When CaTiF6 (010) [C2/m] (11.6 Å film) is calculated with PBEsol, the theoretical bandgap energy is 3.91 eV.
We ran r2SCAN+rVV10 on the (110) surface of Ba5AuAg4 [P4/mmm] (5.6 Å film) and found that its theoretical bandgap energy is 0.00 eV.